Computed values

With PBE0-D3(BJ) on r2SCAN+rVV10 geometries, we obtain for the reaction Si-O + H2O → Si-OH + H-O of one molecule with one Si-O bond in amorphous Si40O40N18C10H14 cell representing SiOCN with 11 at.% H (attack at the Si of one SiO2C2 unit, 1.68 Å bond picked for low saddle-point energy, leaving O shared by 2 Si with a bridging angle of 133°) (remark: the glass is a bond-switching model) a calculated gap of the cell at Γ (before the molecule comes) of 6.67 eV and a calculated gap of the cell at Γ (with the molecule beside it, before it reacts) of 6.68 eV.
With PBE0-D3(BJ)//ωB97X-D3(BJ), we obtain for the gas-phase dissociative ionization e⁻ + GaH2I → GaH2⁺ + I + 2 e⁻ (remark: not checked against measurements) a thermochemical threshold energy at 0 K of 10.33 eV.
Calculations on N_O in amorphous In-Ga oxide (In:Ga = 1:1) (on O site, pre-defect bond distances to Ga/In/In = 1.81/2.05/2.21 Å, EC − EF = 0, w.r.t. ½N2 and ½O2) with HISS (remark: a learned potential made the glass; not checked against measurements, and a related check on crystals missed; one site in one model) yield a formation energy (charge +1) of 6.20 eV and a formation energy (charge -1) of 3.90 eV.
Calculations on a H–C defect pair (H(i)–C(i)) in 4H-silicon carbide (4H polytype, charge 0, spin 1/2, about Cs symmetry, nucleus: Si with 4 C at 1.78 to 1.90 Å, 1.78 Å from the atom with the most spin) with r2SCAN on HSE06 geometries (remark: the isotropic part lacks core polarization) yield an isotropic ²⁹Si hyperfine coupling a of 29.8 MHz and an axial ²⁹Si hyperfine coupling b (A∥ = a + 2b) of -1.67 MHz.
With scalar-relativistic r2SCAN, we obtain for an isolated neutral B–Fe atom pair (lowest electronic state found, unrestricted calculation) an expectation value of S² (0.8 Å apart) of 0.75, an expectation value of S² (0.9 Å apart) of 0.81, an expectation value of S² (1 Å apart) of 0.76, an expectation value of S² (1.1 Å apart) of 0.77, an expectation value of S² (1.2 Å apart) of 0.78 and an expectation value of S² (1.3 Å apart) of 0.82.
With HSE06, we obtain for Al replacing Hf (Al(Hf)) in HZO (HfZrO4) in Pc, monoclinic (polar orthorhombic phase, Hf and Zr in alternate (001) planes, charge 0, spin 1/2, about C1 symmetry, nucleus: Hf with 7 O at 2.01 to 2.44 Å, 2.44 Å from the atom with the most spin) (remark: a lower, rearranged state exists; the isotropic part lacks core polarization) a principal ¹⁷⁷Hf hyperfine value (smallest in size) of -9.68 MHz, a principal ¹⁷⁷Hf hyperfine value (middle in size) of -10.2 MHz and a principal ¹⁷⁷Hf hyperfine value (largest in size) of -10.8 MHz.
With ωB97M-V//r2SCAN+rVV10, we obtain for the reaction N-H* + SiMe3(NMe2) → N-SiMe3* + HNMe2 (SiMe3(NMe2) = (dimethylamino)trimethylsilane) on amine-functionalized monoclinic HfO2(001) bearing 3.8 bridging NH2 and 3.8 bridging OH groups per square nanometer (supercell area of 1.06 nm²) (remark: r2SCAN+rVV10 missed its lab check on barriers; a lower path may exist; the slab has a lower form) an activation barrier (from the adsorbed state) of 1.57 eV and a transition-state energy (relative to the separated reactants) of 0.80 eV.
Calculations on interstitial Ir (Ir(i)) in silicon (Si) (most favourable atomic arrangement for each defect charge) with r2SCAN (remark: the spin is unsure) yield a relaxation volume (charge +1, Fermi level at the valence band top) of 13.7 Å³, a relaxation volume (charge +1, Fermi level at the conduction band bottom) of 10.8 Å³, a slope of the formation energy with tensile biaxial strain in the (001) plane (charge +1, Fermi level at the valence band top, minimum over orientations) of -131 meV/%, a slope of the formation energy with tensile biaxial strain in the (001) plane (charge +1, Fermi level at the valence band top, maximum over orientations) of -52 meV/%, a slope of the formation energy with tensile strain under uniaxial stress along [110] (charge +1, Fermi level at the valence band top, minimum over orientations) of -88 meV/% and a slope of the formation energy with tensile strain under uniaxial stress along [110] (charge +1, Fermi level at the valence band top, maximum over orientations) of 16 meV/%.
With r2SCAN-D4//ωB97X-D3(BJ), we obtain for gaseous MnMe(CO)2 (name: dicarbonyl(methyl)manganese) (remark: the triplet is spin-contaminated, so the true gap may differ much) an electronic energy of the triplet relative to the quintet of 0.09 eV.
Calculations on a Si atom (bonded to 3 H and N, and to N of the surface) of intact adsorbed SiH3(NiPr2) on clean (100) surface of TiN (surface concentration Γ = 0.86 nm⁻²) with r2SCAN+rVV10 yield a shortest bond length Si-H of 1.54 Å, a longest bond length Si-H of 1.63 Å, a bond length Si-N of 1.77 Å, a bond length Si-N (to the surface) of 1.76 Å and a height above the adsorbate-free surface's top heavy atom of 1.7 Å.
Calculations on an O atom (bonded to 1 In and 2 Ga; 3.37 Å from the defect) at an O vacancy (charge 0; the missing O was bonded to 2 In and 1 Ga; nearest metals Ga at 1.6 Å, In at 1.9 Å, In at 2.4 Å, Ga at 3.0 Å and Ga at 3.4 Å) in a-In-Ga-O (cation ratio In:Ga = 1:2) with r2SCAN (remark: such values missed their lab check; a learned potential made the glass) yield a quadrupole coupling C_Q of ¹⁷O of 5.47 MHz and a field-gradient asymmetry η of 0.78.
Calculations on the aqueous cleavage of the Si-Cl bond of Si(OSiH3)3-Cl (a cluster model of SiO2 with leftover Cl) by OH⁻ (3 further explicit waters, etchant at 1 mol/L, direct path with no adduct) with ωB97M-V/C-PCM//B3LYP-D4 (remark: this method missed its lab check) yield a Gibbs energy barrier at 25 °C (largest rise from the reactants or any minimum reached first) of 46.4 kJ/mol and a log10 of the Eyring rate per bond in s⁻¹ (25 °C, 1 mol/L of etchant) of 4.7.
Calculations on the 180° domain wall on the (31-40) plane in wurtzite InN (IDB* wall with one kink per 3.5 unit cells, moving by kink propagation, -2% biaxial strain in the basal plane) with r2SCAN+rVV10 (remark: one structure has almost no gap) yield a mean bond length of In (inside a domain) of 2.140 Å, a mean bond length of In (at the wall) of 2.134 Å and a mean bond length of In (at the moving wall's transition state) of 2.131 Å.
Calculations on gaseous PHF (name: fluorohydridophosphorus) with ωB97X-D3(BJ) yield a Hirshfeld charge on the P atom of 0.16 e, a Hirshfeld charge on the H atom of -0.02 e, a Hirshfeld charge on the F atom of -0.15 e, a Hirshfeld spin population on the P atom of 0.87, a Hirshfeld spin population on the H atom of 0.03 and a Hirshfeld spin population on the F atom of 0.09.
Calculations on the reaction SiIN(CH3)2* → SiN(CH3)2* + I* on Si-terminated C54-TiSi2(111) with rev-vdW-DF2 yield a Si-I distance in the transition state (breaking bond) of 3.34 Å, a magnitude of the transition state's imaginary frequency (rigid slab) of 24 cm-1, a net Bader charge on the adsorbate in the transition state of -0.36 e and a zero-point correction to the forward barrier of -0.03 eV.
With HSE06 ΔSCF on r2SCAN+rVV10 geometries, we obtain for an N atom (in C8H25N4Zr; bonded to H, 2 C and Zr; donating an H bond to O) of reacted Zr(NMe2)4 (turned into C8H25N4Zr (with H from the slab, on O)) on α-quartz SiO2(0001) with 9.7 geminal silanols per nm² (coverage 0.70 per nm²) (remark: its lab check passed, but had no case like this; other products may be lower) a core-level N 1s binding energy (from the vacuum level of the adsorbate-free surface, calibrated to one measured line) of 405.29 eV.
With transition-state theory on ωB97M-V//r2SCAN+rVV10, we obtain for tricarbonyl(trimethylenemethane)ruthenium adsorbed on a full inhibitor layer of (dimethylamino)trimethylsilane (bound by SiMe3(NMe2) + H* → SiC3H9* + C2H7N; 3.9 per nm²) on a-Ta2O5 with an OH site density of 4.7 sites/nm² (lateral cell area 1.27 nm², under 10 Pa of gas) (remark: not checked against measurements; one patch of a glass that a learned potential made; the slab has a lower form; with estimated vibrations) a log10 of the equilibrium fractional coverage by the intact molecule, ignoring reactions (250 °C) of -8.5.
With LDA, we obtain for a stack of α-In2Se3-type In2S3 (fourfold side up), α-In2Se3-type In2S3 (fourfold side down) and α-In2Se3-type In2S3 (fourfold side up) (bottom to top) in AcBbA BcCaB CbAaC stacking (sites lettered from the bottom, anions in capitals) (remark: not checked against measurements) a lattice constant (fixed at the lone layer's) of 3.824 Å, an electrostatic potential step (vacuum above minus below) of 1561.7 mV and an out-of-plane 2D polarization (positive upward) of 13.828 pC/m.
Calculations on an isolated neutral Ne–Ba atom pair (pair energy minus the sum of the isolated-atom energies, lowest state found) with scalar-relativistic ωB97M-V (remark: not checked against measurements) yield an interaction energy (3.25 Å apart) of 0.081 eV and an interaction energy (3.5 Å apart) of 0.046 eV.
Calculations on trimethoxy(phenyl)silane adsorbed on clean (110) facet of Mo (lateral cell area 1.12 nm², under 10 Pa of gas) with transition-state theory on r2SCAN+rVV10 (remark: crowded by its periodic images) yield a log10 of the equilibrium fractional coverage by the intact molecule, ignoring reactions (250 °C) of 0.0.
With ωB97M-V/C-PCM//B3LYP-D4, we obtain for Si-Ge bond breaking by HF(aq) in SiGe modeled as a SiH(GeH3)(OH)-GeH3 cluster (3 extra explicit H2O, [etchant] = 1 M, associative pathway) (remark: this method missed its lab check; in ωB97M-V/SMD it lies below a neighboring minimum, so is no barrier from that side) a Gibbs energy of the third transition state relative to the separated reactants (2 H transfers, 25 °C) of 59.6 kJ/mol.
With RPBE on rescaled r2SCAN geometries, we obtain for a free-standing 1.03 nm diameter [110] nanowire of Ag in Fm-3m (14 atoms per repeat) (remark: not checked against measurements) an excess energy over the bulk crystal (0 K) of 0.282 eV/atom and an excess energy per nominal surface area (0 K) of 0.64 J/m².
Calculations on Cl atom transfer from adsorbed SiCl3I to the Si-terminated Mo3Si(110) surface, leaving SiCl2I* with RPBE//rev-vdW-DF2 (remark: not checked against measurements; an adsorbed state has a lower form, perhaps behind a barrier) yield a reaction energy (each species adsorbed separately) of -0.98 eV.
With HSE06 on r2SCAN geometries, we obtain for an O atom (neighbours Zn at 1.92 Å (which has 4 O), In at 2.09 Å (5 O), In at 2.13 Å (5 O); 2.6 Å from the defect) at an O vacancy (charge +1; the missing O was bonded to 2 In, 1 Ga and 1 Zn; nearest metals In at 1.8 Å, In at 2.1 Å, Ga at 2.1 Å, Zn at 2.7 Å and In at 3.1 Å) in non-crystalline InGaZnO4 (remark: not checked against measurements; a learned potential made the glass) an isotropic ¹⁷O hyperfine coupling of -86.0 MHz, a principal ¹⁷O hyperfine value (smallest in size) of -76.0 MHz, a principal ¹⁷O hyperfine value (middle in size) of -77.0 MHz and a principal ¹⁷O hyperfine value (largest in size) of -105 MHz.